| crystal | space group | method | valence-band separation E<sub>v1</sub> − E<sub>v2</sub> [eV] |
|---|---|---|---|
| C<sub>8</sub>H<sub>20</sub>N<sub>4</sub>P<sub>2</sub>S<sub>2</sub> | No. 14 | r2SCAN+rVV10 | 0.00 |
| Br<sub>2</sub>H<sub>6</sub>MgN<sub>2</sub> | No. 62 | r2SCAN+rVV10 | 0.07 |
| CsSmMgCl6 | P312 | r2SCAN+rVV10 | 0.00 |
| F<sub>2</sub>K<sub>5</sub>O<sub>4</sub>Rh | No. 38 | r2SCAN meta-GGA | 0.01 |
| GeS<sub>6</sub>Si<sub>2</sub> | No. 15 | r2SCAN meta-GGA | 0.35 |
| C<sub>12</sub>H<sub>26</sub>Cl<sub>4</sub>N<sub>2</sub>O<sub>2</sub>Pt | No. 2 | r2SCAN+rVV10 | 0.11 |
| ClCoSe | No. 156 | r2SCAN+rVV10 | 0.25 |
| Br<sub>6</sub>PbRbSc | No. 163 | r2SCAN+rVV10 | 0.00 |
| Pb2HIO6 | P1 | r2SCAN meta-GGA | 0.20 |
| CrO2Cl2 | P21 | r2SCAN+rVV10 | 0.00 |
| CsPb<sub>2</sub>RbSb<sub>2</sub> | No. 156 | r2SCAN+rVV10 | 0.51 |
| Tb<sub>2</sub>Te<sub>3</sub> (terbium(III) telluride) | No. 70 | r2SCAN+rVV10 | 0.00 |
| Cl<sub>8</sub>LiNb<sub>3</sub> | No. 64 | r2SCAN meta-GGA | 0.03 |
| O<sub>4</sub>Y<sub>2</sub>Zn | No. 227 | r2SCAN meta-GGA | 0.00 |
| C14H8O3 | P21212 | r2SCAN+rVV10 | 0.00 |
| Fr2NaScF6 | Fm-3m | r2SCAN meta-GGA | 0.00 |